Calculated properties

r2SCAN meta-GGA gives a Ga atom (bonded to 5 O; to 6 O without the defect; 2.33 Å from the defect) at an O vacancy holding one H (charge -1; as H on metal; the missing O was bonded to 2 In, 1 Ga and 1 Zn; nearest metals In at 1.3 Å, In at 2.1 Å, Ga at 2.3 Å, Zn at 2.7 Å and Ga at 3.4 Å) in melt-quenched amorphous InGaZnO4 (quench rate 3 K/ps) (remark: not checked against measurements; a learned potential made the glass; metals trap two of the electrons, and in HSE06 such forms are almost never as stable as charge +1; without the cell's charged background, about 0.2 eV higher per unit of positive charge; with the core hole its sign may differ) a Ga 1s binding energy shift in the initial-state approximation, relative to the Ga mean in the pristine film of 0.51 eV and a change in the atom's initial-state Ga 1s binding energy on introducing the defect of 0.41 eV.